Computed values

With LAK on r2SCAN geometries, we obtain for a Ga atom (bonded to 4 O; 3.84 Å from the defect) at interstitial H (charge +1; as a hydroxyl; nearest metals Zn at 2.4 Å, Ga at 2.5 Å, In at 2.7 Å, Zn at 2.8 Å and Zn at 2.9 Å) in amorphous oxide with a metal composition of In:Ga:Zn = 1:2:1 (remark: such values missed their lab check; a learned potential made the glass) a quadrupole coupling C_Q of ⁷¹Ga of 19.2 MHz. With r2SCAN+rVV10, we obtain for one Re atom on free-standing monolayer 1H-MoTe2 with O in place of one Te of the upper face (remark: not checked against measurements; leaving the opening costs more) a barrier to pass through the sheet from where it lands (from above) of 1.22 eV and a barrier to pass through the sheet from where it lands (from below) of 0.17 eV.